When the metathesis reaction CuCl + BH3 → CuH + BH2Cl in the gas phase is calculated with CCSD(T)//ωB97X-D3(BJ) (remark: not checked against measurements), the molar reaction enthalpy ΔrH at T = 298 K is 21.4 kJ mol⁻¹.
When the gas-phase protolysis WOCl4 + N2H4 → WO(NH2NH)Cl3 + HCl is calculated with PW6B95-D3(BJ)//ωB97X-D3(BJ) (remark: the same calculation in ωB97M-V missed its lab check on transition metals' reaction enthalpies), the molar reaction enthalpy ΔrH at T = 298 K is -29.5 kJ mol⁻¹.
When the gas-phase reaction Sb(NMe2)3 → SbH(NMe2)2 + MeN=CH2 is calculated with PBE0-D3(BJ) (remark: not checked against measurements), the ΔH(298 K) of reaction is 117.0 kJ mol⁻¹ and the entropy of reaction at 298 K and 1 bar is 178 J/(mol K).
When the metathesis reaction GeCl4 + AlI3 → GeCl3I + AlClI2 in the gas phase is calculated with CCSD(T)//ωB97X-D3(BJ) (remark: not checked against measurements), the molar reaction enthalpy ΔrH at T = 298 K is -17.6 kJ mol⁻¹.
When the gas-phase silylation reaction Nb(N(CH3)2)5 + SiH4 → Nb(N(CH3)2)4(SiH3) + HN(CH3)2 is calculated with PBE0-D3(BJ)//ωB97X-D3(BJ) (remark: not checked against measurements), the molar reaction enthalpy ΔrH at T = 298 K is 38.5 kJ mol⁻¹.
We ran r2SCAN-D4//PBE0-D3(BJ) on the gas-phase reaction SiH3(NiPr2) + H2O → SiH3(OH) + HNiPr2 (remark: not checked against measurements) and found that its ΔH(298 K) of reaction is -48.2 kJ mol⁻¹.
When the gas-phase reaction GeH3(vinyl) → GeH2 + C2H4 is calculated with ωB97M-V//PBE0-D3(BJ) (remark: not checked against measurements), the ΔH(298 K) of reaction is 129.8 kJ mol⁻¹, the ΔGr at 298 K and 1 bar is 88 kJ mol⁻¹, the ΔGr at 500 K and 1 bar is 60 kJ mol⁻¹ and the ΔGr at 700 K and 1 bar is 33 kJ mol⁻¹.
We ran PBE0-D3(BJ) on the gas-phase reaction BH2Et → BH3 + C2H4 (remark: not checked against measurements) and found that its ΔH(298 K) of reaction is 158.3 kJ mol⁻¹ and its entropy of reaction at 298 K and 1 bar is 126 J/(mol K).
We ran optB88-vdW//PBE0-D3(BJ) on the gas-phase reaction Cu(iPr-amd) → Cu + iPr-amd (iPr-amd: N,N'-diisopropylacetamidinate) (remark: not checked against measurements) and found that its enthalpy change for the reaction at 298 K is 248.7 kJ mol⁻¹.
We ran CCSD(T)//PBE0-D3(BJ) on the gas-phase reaction Ru(MeCp)(dmpd) + NH3 → Ru(MeCp)(NH2) + Hdmpd (dmpd: 2,4-dimethylpentadienyl) (remark: not checked against measurements) and found that its ΔH(298 K) of reaction is 227.7 kJ mol⁻¹.
We ran r2SCAN+rVV10//PBE0-D3(BJ) on the gas-phase reaction MoHCp(CO)3 → MoH(CO)3 + Cp (remark: not checked against measurements) and found that its enthalpy change for the reaction at 298 K is 472.8 kJ mol⁻¹.
We ran PBE0-D3(BJ) on the gas-phase reaction Ti(vinyl)Cl3 → TiHCl3 + C2H2 (remark: not checked against measurements) and found that its ΔH(298 K) of reaction is 214.0 kJ mol⁻¹ and its entropy of reaction at 298 K and 1 bar is 134 J/(mol K).